When Ti3CN2 (space group P-3m1) (+1.6% biaxial strain in the (0001) plane) is calculated with r2SCAN meta-GGA, the density of states N(E) averaged over approximately EF ± 0.2 eV is 0.382 states/eV per atom.

When Ag2In2Bi (space group Cm, No. 8) is calculated with DFT-LDA (remark: doubtful: it relaxed to a cell whose proportions differ from the given one's by over 8%), the density of states N(E) averaged over approximately EF ± 0.2 eV is 0.360 states/eV per atom.

When WTiC2 (space group P-6m2, No. 187) is calculated with r2SCAN meta-GGA, the density of states N(E) averaged over approximately EF ± 0.2 eV is 0.352 states/eV per atom and the Fermi velocity averaged over the Fermi surface is 6.437 10⁵ m/s.

We ran DFT (PBE) on PtCoAl (space group P3m1) and found that its density of states N(E) averaged over approximately EF ± 0.2 eV is 0.920 states/eV per atom, its Fermi velocity averaged over the Fermi surface is 2.887 10⁵ m/s, its spin polarisation near the Fermi level is -34.71 %, its maximum site-projected spin moment is 0.844 μ_B, its isotropically averaged Drude plasma energy is 4.872 eV and its unscreened plasma energy in the basal plane is 5.520 eV.